Computed values

Calculations on KFeCr2O8 (C2/m) (-2% equibiaxial strain in (001)) with GGA-PBE (remark: doubtful) yield an orientationally averaged effective hole mass (harmonic average) of 2.717 m₀.
Calculations on Pb4SSe3 (Pmmm) with revPBE (remark: doubtful) yield an orientationally averaged effective hole mass (harmonic average) of 0.119 m₀.
Calculations on Cd2MgZnSe4 (P2221) with GGA-PBEsol yield an orientationally averaged effective hole mass (harmonic average) of 0.259 m₀.
Calculations on W2MoO6 (P3m1) with r²SCAN yield an orientationally averaged effective hole mass (harmonic average) of 0.466 m₀.
With revPBE, we obtain for ordered Zr0.25Ti0.75O2 (Pmmm) an orientationally averaged effective hole mass (harmonic average) of 2.357 m₀.
Calculations on Ba2AlTaO6 (P4/mmm) (+1% equibiaxial strain in (100)) with vdW-DF-C09 (remark: doubtful) yield an orientationally averaged effective hole mass (harmonic average) of 1.354 m₀.
Calculations on a two-dimensional crystal of SnMgO2 (biaxially strained in plane by -2%) with GGA-PBE (remark: doubtful) yield an orientationally averaged effective hole mass (harmonic average) of 1.527 m₀.
Calculations on ScGa2In3N6 (C2/m) (+3% uniaxial strain along [001]) with LDA yield an orientationally averaged effective hole mass (harmonic average) of 0.621 m₀.
With GGA-PBEsol, we obtain for ScGaO3 (C2/m) (+2.25% shear strain between [001] and [010]) (remark: doubtful) an orientationally averaged effective hole mass (harmonic average) of 1.329 m₀.
With GGA-PBEsol, we obtain for ordered Ge0.25Si0.75O2 (C2/m) an orientationally averaged effective hole mass (harmonic average) of 1.240 m₀.
With WC, we obtain for ordered Sc0.5In0.5N (P4/mmm) ([001] axis strained uniaxially by +0.75%) an orientationally averaged effective hole mass (harmonic average) of 0.510 m₀.
With LDA, we obtain for Sn3SeO6 (P-1) (-0.8% equibiaxial strain in (001)) (remark: doubtful) an orientationally averaged effective hole mass (harmonic average) of 2.206 m₀.
Calculations on SnGeSi2O8 (P2/m) (+1.5% biaxial strain in the (001) plane) with LDA yield an orientationally averaged effective hole mass (harmonic average) of 1.359 m₀.
Calculations on MgZn2O3 (Cmc21) (+3% equibiaxial strain in (001)) with mBJ yield an orientationally averaged effective hole mass (harmonic average) of 1.408 m₀.
Calculations on Na2PdC2 (P-3m1) (-1% biaxial strain in the (0001) plane) with GLLB-SC (remark: doubtful) yield an orientationally averaged effective hole mass (harmonic average) of 0.781 m₀.
With mBJ, we obtain for Mg2CdZn2O5 (R3m) ([0001] axis strained uniaxially by -3%) an orientationally averaged effective hole mass (harmonic average) of 1.324 m₀.
With GGA-PBE, we obtain for ZnPbS2 (P-6m2) an orientationally averaged effective hole mass (harmonic average) of 1.405 m₀.
With SCAN, we obtain for In2GeSiO7 (Cm) (remark: doubtful) an orientationally averaged effective hole mass (harmonic average) of 1.825 m₀.
Calculations on BaHF (F-43m) with GGA-PBEsol (remark: doubtful) yield an orientationally averaged effective hole mass (harmonic average) of 4.978 m₀.
Calculations on ZrOSe (P-4m2) with GGA-PBEsol yield an orientationally averaged effective hole mass (harmonic average) of 0.520 m₀.
Calculations on Ca2PbSnO6 (Pmm2) (in the Ca2TiSnO6 lattice) with WC (remark: doubtful) yield an orientationally averaged effective hole mass (harmonic average) of 1.978 m₀.
With LDA, we obtain for ordered Ga0.4Al0.6Sb (Imm2) an orientationally averaged effective hole mass (harmonic average) of 0.103 m₀.
With revPBE, we obtain for quartz (SiO2) (P3121) (+1.2% equibiaxial strain in (0001)) (remark: doubtful) an orientationally averaged effective hole mass (harmonic average) of 3.438 m₀.
Calculations on Li3NbO4 (Pnma) (in the Li3VO4 lattice) with r²SCAN (remark: doubtful) yield an orientationally averaged effective hole mass (harmonic average) of 3.938 m₀.